Calculated properties

We ran RPBE//rev-vdW-DF2 on HCHO* → HCO* + H* on Rh(111) precovered with 6.0 Cl/nm² (periodic surface cell of 1.01 square nanometres) (remark: not checked against measurements) and found that its ΔrE for separately adsorbed species is -0.26 eV.
When a nearest-neighbor Ge_Si–C_Si pair in β-Si3N4 in P6_3/m (charge +1, spin 1/2, about C1 symmetry, nucleus: N with 2 Si at 1.72 to 1.73 Å, with the most spin) is calculated with r2SCAN on HSE06 geometries, the ¹⁴N quadrupole coupling constant e²qQ/h is 4.81 MHz and the atomic spin population (Voronoi partitioning) is 0.751 electrons.
We ran r2SCAN on HSE06 geometries on Y on Al's site next to a vacancy of O in α-Al2O3 in R-3c (charge +1, spin 1/2, about C1 symmetry) and found that its total aluminum spin population is 0.47 electrons, its total oxygen spin population is 0.29 electrons and its total yttrium spin population is 0.24 electrons.
We ran LC-ωPBE-D3(BJ)/SMD//B3LYP-D4 on the aqueous cleavage of the Y-O bond of YF2(H2O)-OY(OH)2(H2O) (a cluster model of Y2O3) by HF (3 further explicit waters, etchant at 1 mol/L, a path on which the metal first binds the new group) (remark: this method missed its lab check; the change with temperature is unreliable; the metal has fewer neighbors than in many solids, so may react far more easily than its film; the metal may hold too few waters; ωB97M-V's barriers on metals are below measured ones; forms with a further bridge, which can be much lower, were left out) and found that its log10(k_Eyring/s⁻¹) per bond at 80 °C with 1 mol/L etchant is 8.7.
We ran rev-vdW-DF2 on a lone sodium adatom on monolayer MoTe2 (remark: the same calculation in r2SCAN+rVV10 missed its lab check on barriers) and found that its hopping diffusion barrier E_hop along the lowest-barrier direction is 0.066 eV.
We ran DFT (r2SCAN) on VN in Fm-3m (shear plane (001), shear direction [110], remaining stresses zero) (remark: in r2SCAN the structure is unstable, or nearly so, even before it's strained; run without spin, though a magnetic state lies lower at the highest stress) and found that its relative volume change at 40.2% shear strain is 2.0 % and its relative volume change at 42% shear strain is 6.6 %.
When hafnium diffusing by the vacancy mechanism in TaN in P-6m2 (replacing tantalum, with a tantalum-site vacancy as its partner) is calculated with DFT (r2SCAN), the Bader charge of Hf in the lowest-energy configuration is 1.95 e, the magnetic moment of Hf in the lowest-energy state is 0.03 μB, the defect-induced volume change upon relaxation, lowest-energy state is -2.0 Å^3, the shortest Hf–N interatomic distance in the most stable configuration is 2.21 Å and the shortest Hf–Ta interatomic distance in the most stable configuration is 2.85 Å.
When the etch step *In + *OH + HCl(g) → *In-Cl + H2O(g) (HCl turning OH into H2O, with its Cl going to In; once the site has reacted with 1 HCl) on a-InGaZnO4 surface, no adsorbates (in-plane supercell area: 1.16 nm2) is calculated with rev-vdW-DF2//r2SCAN+rVV10 (remark: not checked against measurements; one patch of a glass that a learned potential made; other bonds change too; the path doesn't form the gaseous product; the reference surface relaxed to a lower form), the transition-state energy relative to the adsorbed products is 1.10 eV.